We ran hybrid DFT (HSE06) on chlorine substituting for oxygen in amorphous InGaZnO4 generated with a cooling rate of 3 K/ps (at an O site originally bonded to Ga at 1.88 Å, Zn at 2.02 Å, Zn at 2.10 Å, In at 2.29 Å) (remark: a learned potential made the glass; not checked against measurements; one site in one model; includes a lasting rearrangement of the glass) and found that its (+1/-1) CTL below the CBM is -0.95 eV. We ran hybrid DFT (HSE06) on oxygen interstitial (O_i) in amorphous In-Zn oxide with In:Zn = 2:1 (at a site where it rests at charge 0 as a peroxide ion, with O bonded to In at 2.20 Å, In at 2.26 Å, and O bonded to In at 2.18 Å, In at 2.26 Å, In at 2.31 Å) (remark: a learned potential made the glass; not checked against measurements, and a related check on crystals missed; the RPA puts such levels lower in energy; one site in one model) and found that its (0/-2) CTL below the CBM is 0.31 eV. We ran DD-PBE0 on oxygen interstitial defect in amorphous In-Ga-Zn oxide of metal composition In:Ga:Zn = 4:1:1 (at a site where it rests at charge 0 as a peroxide ion, with O bonded to In at 2.15 Å, In at 2.37 Å, and O bonded to In at 2.15 Å, In at 2.28 Å, In at 2.38 Å) (remark: a learned potential made the glass; not checked against measurements, and a related check on crystals missed; one site in one model) and found that its (0/-2) CTL below the CBM is 0.75 eV and its (0/-2) CTL above the VBM is 2.19 eV. When N on O's site in amorphous In-Zn oxide (In:Zn = 1:3) (at an O site originally bonded to Zn at 1.92 Å, Zn at 2.15 Å, In at 2.17 Å, In at 2.43 Å) is calculated with hybrid DFT (HSE06) (remark: a learned potential made the glass; not checked against measurements, and a related check on crystals missed; a single hole may be bound too weakly; one site in one model; includes a lasting rearrangement of the glass), the (+1/0) CTL below the CBM is 0.55 eV, the (0/-1) CTL below the CBM is 0.97 eV, the (+1/0) CTL above the VBM is 1.52 eV and the (0/-1) CTL above the VBM is 1.11 eV. We ran DD-PBE0 on O-site N in amorphous In-Ga mixed oxide ([In]:[Ga] = 2:1) (at an O site originally bonded to Ga at 1.81 Å, In at 2.14 Å, In at 2.28 Å) (remark: a learned potential made the glass; not checked against measurements, and a related check on crystals missed; one site in one model) and found that its (+1/-1) CTL below the CBM is 0.99 eV and its (+1/-1) CTL above the VBM is 2.43 eV. When N_O in amorphous In-Ga-Zn-O (In:Ga:Zn = 2:1:2) (at an O site originally bonded to Zn at 2.03 Å, Zn at 2.08 Å, In at 2.11 Å, In at 2.25 Å) is calculated with HSE06 (relaxed in HSE06) (remark: a learned potential made the glass; not checked against measurements, and a related check on crystals missed; the RPA puts such levels lower in energy; one site in one model; the glass itself moved as HSE06 relaxed it), the (+1/-1) CTL below the CBM is 0.70 eV. We ran HISS on an interstitial O2 molecule in amorphous In-Ga-Zn oxide (In:Ga:Zn = 4:2:3) (at a site beside a void where it rests at charge 0 as a triplet O2 molecule, with O bonded to no metal, and O bonded to In at 2.59 Å) (remark: a learned potential made the glass; not checked against measurements, and a related check on crystals missed; one site in one model; includes a lasting rearrangement of the glass) and found that its (0/-1) CTL below the CBM is 1.34 eV and its (-1/-2) CTL below the CBM is 0.47 eV. When interstitial H in amorphous In-Ga-Zn oxide (In:Ga:Zn = 3:1:2) (mean over samples) is calculated with DD-PBE0 (remark: a learned potential made the glass; not checked against measurements), the level depth EC − ε(+1/-1) with each charge at its own most stable site (charge -1 limited to the hydride form) is -0.70 eV.